Simulation summary

one oxygen atom introduced into the amorphous Ta39Al14N47 structure (single amorphous cell, rate-limiting saddle of the minimum-barrier percolation path, nearby Ta at 2.01, 2.03, 2.11 and 2.45 Å, without ZPE correction) was studied in PBEsol on rescaled r2SCAN geometries (remark: not checked against measurements; a most stable site has a host atom moved to another place, and a lower one may have been missed; a lower path may have been missed; for H in metallic glasses such barriers are mostly above the measured ones; a learned potential made the glass), where its activation energy of diffusion equals 2.74 eV. one chlorine atom introduced into the amorphous Ru80P20 structure (single amorphous cell, rate-limiting saddle of the minimum-barrier percolation path, nearby Ru at 2.25, 2.27, 2.29 and 2.37 Å, without ZPE correction) was studied in PBEsol on rescaled r2SCAN geometries (remark: not checked against measurements; a site's energy may be too low, if the glass itself settled; a most stable site has a host atom moved to another place, and a lower one may have been missed; for H in metallic glasses such barriers are mostly above the measured ones; a learned potential made the glass), where its activation energy of diffusion equals 2.14 eV. one nitrogen atom introduced into the amorphous TaC structure (single-cell value without ZPE, topmost saddle of the optimal percolation path, neighbors Ta (1.91 Å), Ta (1.98 Å), Ta (2.00 Å)) was studied in PBEsol on rescaled r2SCAN geometries (remark: not checked against measurements; the glass itself settled at a site, which makes this unsure; a cell of the glass isn't fully settled; the settled glass's own saddles weren't calculated, which makes the barrier unsure; a most stable site has a host atom moved to another place, and a lower one may have been missed; the chain of hops may not join up in DFT; for H in metallic glasses such barriers are mostly above the measured ones; a learned potential made the glass), where its activation energy of diffusion equals 4.46 eV. Within RPBE on rescaled r2SCAN geometries, an extra He atom in amorphous WSi2 (in one cell, at the highest saddle of the easiest endless path, with nearby atoms W 1.81, Si 2.23, W 2.38 Å away, without zero-point energy) (remark: not checked against measurements; a most stable site has a host atom moved to another place, and a lower one may have been missed; for H in metallic glasses such barriers are mostly above the measured ones; a learned potential made the glass) is found to have an activation energy of diffusion of 2.36 eV.